Calculated properties

formula & symmetry & case & functional & remark & result \\
\hline
Hf$_{2}$S$_{3}$Se & Pm, no. 6 & -2.25% equibiaxial strain in (100) & HSE06+D3 & - & cell volume per atom 22.6 Å³ per atom \\
magnesium zinc oxide MgZn$_{2}$O$_{3}$ & P$\bar{3}$m1, no. 164 & - & DFT-PBEsol & without LO-TO splitting & highest optical phonon frequency at Γ 559 1/cm \\
AlB$_{4}$N$_{4}$P & R3m, no. 160 & - & hybrid DFT (HSE06) & - & enthalpy of formation -0.69 eV per atom \\
vanadium indium oxide VInO$_{2}$ & R$\bar{3}$m, no. 166 & - & DFT (r2SCAN) & - & lattice parameter a 2.990 angstrom; c-axis lattice parameter 20.09 angstrom; mass per unit volume 6.335 g/cm3; average nearest-neighbor distance 2.088 angstrom \\
rubidium gallium fluoride Rb$_{3}$GaF$_{6}$ & P$\bar{1}$, no. 2 & - & PET-MAD-S 1.6+D3(BJ) (machine-learned potential) & - & B$_{0}$ 41 GPa \\
Cs3Tl2InO6 & C2/m & - & DFT-PBEsol & - & B$_{0}$ 83 GPa \\
strontium manganese rhodium phosphide SrMnRhP$_{2}$ & I$\bar{4}$m2, no. 119 & - & hybrid DFT (HSE06) & - & calculated bandgap 0.00 eV \\
Mo6RuCo & Pm-3 & - & r²SCAN+rVV10 & - & magnetic moment 0.36 μB/atom \\
zincblende SiGe & - & +1% uniaxial deformation along [110] & PBEsol on HSE06 bands with spin–orbit coupling & - & electron mobility averaged over all directions at 300 K 1260 cm² V⁻¹ s⁻¹; electron mobility parallel to the applied stress at 300 K 2041 cm² V⁻¹ s⁻¹; average μ$_{e}$ perpendicular to the stress direction at T = 300 K 869.6 cm² V⁻¹ s⁻¹; p-type carrier mobility at 300 K (orientational average) 2432 cm² V⁻¹ s⁻¹; μ$_{p}$ (∥ stress, 300 K) 1307 cm² V⁻¹ s⁻¹; mean transverse hole mobility μ$_{h}$ (⊥ loading axis, T = 300 K) 2995 cm² V⁻¹ s⁻¹ \\
intermetallic BaNiGa & P6$_{3}$/mmc, no. 194 & - & N12 & - & enthalpy of formation -0.17 eV per atom \\
zinc lead fluoride ZnPbF$_{6}$ & R$\bar{3}$, no. 148 & - & QSGW & - & calculated lowest direct bandgap 5.641 eV \\
Sc$_{2}$MgGeO$_{6}$ & R3, no. 146 & - & SevenNet-0+D3(BJ) (machine-learned potential) & - & cell volume per atom 10.7 Å³ per atom \\